1. In2ScYN4 in R-3m, uniaxial [0001] strain of +0.8%: DFT-PBEsol volume 12.6 Å³ per atom
2. Lu3MgO in Pm-3m, biaxially strained by +3% in the (111) plane: DFT (r2SCAN) volume 21.6 Å³ per atom
3. Cd3S2Se in Cmc21: r2SCAN+SOC volume 26.5 Å³ per atom
4. CuPS3 in P42/mnm, 6 GPa: r2SCAN+D4 volume 17.7 Å³ per atom
5. Au2Ni4MnMgN2 in I4/mmm, biaxially strained by -3% in the (100) plane: DFT-PBEsol (remark: not the ground state) volume 11.1 Å³ per atom
6. SnPdLa in P-62m, uniaxial [11-20] strain of +3%: DFT (r2SCAN) volume 24.3 Å³ per atom
7. CuRuTi2 in Fm-3m: r2SCAN+rVV10 volume 14.2 Å³ per atom
8. BiAg2NaBr3Cl3 in P1: DFT (r2SCAN) volume 28.2 Å³ per atom
9. cubic FeVSb: DFT (r2SCAN) volume 15.9 Å³ per atom
10. Pt8Zr in I4/mmm: r2SCAN+SOC volume 15.7 Å³ per atom
11. SnCu2BeTe4 in I-42m: PET-OMAD-S (machine-learned potential) volume 26.5 Å³ per atom
12. ZrGe in Cmcm: DFT (LDA) volume 17.8 Å³ per atom